Calculated properties

crystal, case, method, remark, result
Ir(111) with 3.9 Cl/nm² on the terrace, "etch step *IrCl2 + *Cl → IrCl3(g) (the Ir is an adatom, and takes Cl from the terrace), 1.02 nm² cell", RPBE//r2SCAN+rVV10, not checked against measurements, "ΔE to the adsorbed final state, prior to desorption -0.21 eV"
"otherwise clean Si(001)-2×1, strained by +3.0% in its plane", "reaction H* + H* → H2(g) (recombinative desorption) at neighbouring atoms of two dimers in one row (Si-H and Si-H), 2.51 nm² cell", RPBE//r2SCAN+rVV10, not checked against measurements; a bare dimer is flat rather than buckled in some state; on this stretched face a flat dimer may be lower, reaction energy to the separated products 1.59 eV; energy change of reaction up to the adsorbed products 1.74 eV; product desorption energy -0.15 eV
*CH₃CH(CH₃)NCHCHNC(CH)CH₃ → *CH₃C(CH)NCHCHNC(CH₃)CH₃ + *H on the Al/Ni-terminated NiAl(110) facet, -, rev-vdW-DF2, not checked against measurements, reaction energy at infinite separation of the adsorbed species 0.37 eV
reaction Si(CH3)(N(C(CH3)(NCH3))(CH3))* → Me-amd* + SiCH3* on Ni(111), "Me-amd: N,N'-dimethylacetamidinate", r2SCAN+rVV10//rev-vdW-DF2, not checked against measurements, reaction energy at infinite separation of the adsorbed species -0.17 eV
a-MoO₃ surface (4.1 OH nm⁻²) representing the native oxide of molybdenum, "reaction [C2H3O2]* + Ru(tmm)(CO)3 → [C2H3O2]Ru(tmm)(CO)2* + CO (Ru(tmm)(CO)3 = tricarbonyl(trimethylenemethane)ruthenium) at a full inhibitor layer of acetic acid (bound by AcOH + OH* → C2H3O2* + H2O; 4.1 per nm²), 1.46 nm² cell", rev-vdW-DF2//r2SCAN+rVV10, not checked against measurements; a structure isn't fully relaxed; one patch of a glass that a learned potential made; the reference layer relaxed to a lower form, "ΔE, separated reactants → adsorbed products 0.82 eV; ΔE_rxn (separated reactants → separated products) 1.00 eV"
the reaction CH3C(CH2)(CH3)N* → CH3C(CH2)CH3* + N* on Si-terminated tetragonal MoSi2(112), -, rev-vdW-DF2, not checked against measurements; the surface itself rearranges, reaction energy at infinite separation of the adsorbed species 0.18 eV
reaction Ni(dmap)* → Ni(CH3N(CH3)CH2C(CH3)O)* + H* on Ni/Si-terminated NiSi(111), dmap: 1-dimethylamino-2-propoxide, rev-vdW-DF2, this method puts whole depositions too far uphill, reaction energy at infinite separation of the adsorbed species 0.36 eV
the reaction Al(N(CH3)2)2(Cp)* → Al(N(CH3)2)2* + (Cp)* on Al/Ir-terminated IrAl(110), -, RPBE//rev-vdW-DF2, this method puts whole depositions too far uphill, reaction energy at infinite separation of the adsorbed species -0.61 eV
a-Al₂O₃ slab with 7.2 surface OH per nm², "reaction Mo(MeCp)(CO)2(NO) → Mo(MeCp)(CO)(NO)* + CO (Mo(MeCp)(CO)2(NO) = dicarbonyl(methylcyclopentadienyl)(nitrosyl)molybdenum), 1.11 nm² cell", optB88-vdW//r2SCAN+rVV10, not checked against measurements; one patch of a glass that a learned potential made; the slab has a lower form, "ΔE, separated reactants → adsorbed products -0.34 eV; ΔE_rxn (separated reactants → separated products) -0.09 eV; by-product desorption energy 0.25 eV"
"OH-terminated α-cristobalite SiO₂(101), 4.9 single SiOH/nm²", "reaction O-AlEt2* → O-Al(CH2CH2)* + C2H6 (hydrogen transfer between ligands; following O-H* + AlEt3 → O-AlEt2* + C2H6; the grafted Al is bonded to one O and one OH of the surface), 1.63 nm² cell", ωB97M-V//r2SCAN+rVV10, not checked against measurements, reaction energy to the separated products 1.93 eV; energy change of reaction up to the adsorbed products 1.64 eV; product desorption energy 0.28 eV
vitreous MgAl₂O₄, "reaction Mg-O + H2O → Mg-OH + H-O of one molecule with one Mg-O bond, at one 2.2 Å bond picked as typical, with the attacked Mg bonded to 5 O, and the leaving O to 2 Al and 2 Mg at angles of 90°, 95° and 106° to the bond", r2SCAN+rVV10, this method missed its lab check on reaction energies; a learned potential made the glass; other bonds change too; the search is unsure in glasses with a metal, "Δ_rE relative to the infinitely separated molecule and glass, negative if exoergic 0.28 eV"
the reaction Mo(NH3)Br4* → Mo(NH3)Br3* + Br* on Mo/N-terminated β-Mo2N(001), -, optB88-vdW//rev-vdW-DF2, this method puts whole depositions too far uphill, reaction energy at infinite separation of the adsorbed species -0.15 eV
reaction Al(CH3CH(CH2)CH3)(Cp)* → Al(Cp)* + CH3CH(CH2)CH3* on Al-terminated Al3Ta(110), -, RPBE//rev-vdW-DF2, this method puts whole depositions too far uphill, reaction energy at infinite separation of the adsorbed species 0.00 eV
OSG (SiCOH) with one methyl group per three Si atoms (modeled as Si₃₀C₁₀O₅₅H₃₀), "reaction Si-O + H2O → Si-OH + H-O of one molecule with one Si-O bond, mean over 3 typical bonds", rev-vdW-DF2 on r2SCAN+rVV10 geometries, the same calculation in r2SCAN+rVV10 missed its lab check on reaction energies; the glass is a bond-switching model, "Δ_rE relative to the infinitely separated molecule and glass, negative if exoergic 0.34 eV"
the reaction CH3C(CH3)N* → CH3CN* + CH3* on N/Ti-terminated TiN(100), -, rev-vdW-DF2, not checked against measurements, reaction energy at infinite separation of the adsorbed species 0.81 eV
bare C54 TiSi₂(001) surface, "reaction SiMe2(NMe2)2 → C6H17N2Si* + H* (by C-H scission; SiMe2(NMe2)2 = bis(dimethylamino)dimethylsilane), 1.57 nm² cell", RPBE//r2SCAN+rVV10, not checked against measurements; other bonds change too; the slab has a lower form, "ΔE, separated reactants → adsorbed products 1.34 eV"
the reaction H2* → 2 H* on Ru(0001) precovered with 3.9 C2H5 per nm², 1.02 nm² cell, optB88-vdW//rev-vdW-DF2, not checked against measurements; an adsorbed state may be short-lived, reaction energy at infinite separation of the adsorbed species -0.47 eV
the reaction AlCpI2* → AlCpI* + I* on Al-terminated θ-CuAl2(001), -, optB88-vdW//rev-vdW-DF2, this method puts whole depositions too far uphill; an adsorbate has partly split, reaction energy at infinite separation of the adsorbed species 0.22 eV
reaction cyclo[C(CH₂CH₃)CH₂CH₂CH₂CH]* → cyclo[C(CH₂CH₃)CH₂CH₂CHCH]* + H* on Al-terminated RuAl(100), -, RPBE//rev-vdW-DF2, not checked against measurements, reaction energy at infinite separation of the adsorbed species 0.08 eV
"loss of one Cl atom from adsorbed SiCl(CH₃)₃ to the Mo(110) surface, leaving Si(CH₃)₃* and Cl*", -, r2SCAN+rVV10//rev-vdW-DF2, not checked against measurements, reaction energy at infinite separation of the adsorbed species -1.81 eV
a-Si₃N₄ slab terminated by NH₂ (4.3 nm⁻²) and NH (4.3 nm⁻²), "reaction [C11H19O2]* + Ru(tmm)(CO)3 → [C11H19O2]Ru(tmm)(CO)2* + CO (Ru(tmm)(CO)3 = tricarbonyl(trimethylenemethane)ruthenium) at a full inhibitor layer of 2,2,6,6-tetramethyl-3,5-heptanedione (enol) (bound by Hthd + NH2* → C11H19O2* + NH3; 1.7 per nm²), less one molecule per cell,, 1.16 nm² cell", optB88-vdW//r2SCAN+rVV10, not checked against measurements; its edge-sharing tetrahedra may be unusually reactive; one patch of a glass that a learned potential made; the reference layer relaxed to a lower form; the slab has a lower form, "ΔE, separated reactants → adsorbed products 0.95 eV; ΔE_rxn (separated reactants → separated products) 0.97 eV"
dissociation of Ti(CH₃C(CH₃)O)* into Ti* and CH₃C(CH₃)O* on Al-terminated Al₃Ti(110), -, r2SCAN+rVV10//rev-vdW-DF2, this method puts whole depositions too far uphill; may include the slab's own magnetism, reaction energy at infinite separation of the adsorbed species 1.16 eV
*PF₂ → *PF + *F on the Al/Co-terminated CoAl(110) facet, -, RPBE//rev-vdW-DF2, not checked against measurements, reaction energy at infinite separation of the adsorbed species 0.17 eV
cyclo[C(CH₃)(SiI₃)CHCHCHCH]* decomposition to adsorbed methylcyclopentadienyl and SiI₃* over Si-terminated PtSi(011) (indexed with b < a < c), -, optB88-vdW//rev-vdW-DF2, not checked against measurements; a pose with a barely broken bond is lower, reaction energy at infinite separation of the adsorbed species -0.89 eV
*SiCl₂I → *SiClI + *Cl on the Co/Si-terminated CoSi(100) facet, -, RPBE//rev-vdW-DF2, not checked against measurements, reaction energy at infinite separation of the adsorbed species 0.21 eV
amorphous HfO2 with 6.7 OH per nm², "reaction Ru(cymene)(chd) → Ru(cymene)* + chd (Ru(cymene)(chd) = (1,3-cyclohexadiene)(p-cymene)ruthenium), 1.19 nm² cell", HSE06-D3(BJ)//r2SCAN+rVV10, not checked against measurements; one patch of a glass that a learned potential made, "ΔE, separated reactants → adsorbed products 1.17 eV; ΔE_rxn (separated reactants → separated products) 1.76 eV; reaction energy from the separated reactants to the separated products, with the surface annealed 1.37 eV; by-product desorption energy 0.58 eV"
reaction Ti(cyclo[CCHCHCHCH])* → Ti* + cyclo[CCHCHCHCH]* on Si-terminated TiSi(210) (axes b < c < a), -, RPBE//rev-vdW-DF2, this method puts whole depositions too far uphill, reaction energy at infinite separation of the adsorbed species 1.35 eV
"clean Si(001)-2×1, with its top layer of Ge", "reaction Bi (second layer) + Ge (top layer) → Bi (top layer) + Ge (second layer) (direct exchange between the top two layers; the two bonded atoms swap places directly, with no adatom or vacancy to help), 2.36 nm² cell", RPBE//r2SCAN+rVV10, not checked against measurements, reaction energy ΔE -1.02 eV
WO(C₂H₄)Cl₃* fragmentation step giving WOCl₃* + C₂H₄* on an W(110) slab, -, optB88-vdW//rev-vdW-DF2, this method puts whole depositions too far uphill; a bond is so stretched that an adsorbate may be little more than its pieces, reaction energy at infinite separation of the adsorbed species -1.01 eV
splitting of chemisorbed CH₃O into adsorbed CH₃ and an oxygen adatom on Si-terminated NiSi₂(111), -, RPBE//rev-vdW-DF2, not checked against measurements, reaction energy at infinite separation of the adsorbed species -0.24 eV
bare Pt(111), "reaction MoCp2H2 → C10H11Mo* + H* (by C-H scission; MoCp2H2 = bis(cyclopentadienyl)dihydridomolybdenum), 1.07 nm² cell", rev-vdW-DF2//r2SCAN+rVV10, not checked against measurements; its electronic state is in doubt, "ΔE, separated reactants → adsorbed products -3.08 eV"
surface reaction SiHF* → SiH* + F* on the Ni-terminated δ-Ni₂Si(100) surface (axes b < a < c), -, rev-vdW-DF2, not checked against measurements, reaction energy at infinite separation of the adsorbed species 0.66 eV